Simulation summary

In$_{3}$BN$_{4}$ (Pm, No. 6) was studied in PBE (remark: doubtful: it includes the strain energy of another functional's geometry), where its formation energy per atom equals 0.19 eV atom⁻¹. Within r2SCAN, GaBP2 (P3m1) is found to have a formation energy per atom of -0.22 eV atom⁻¹.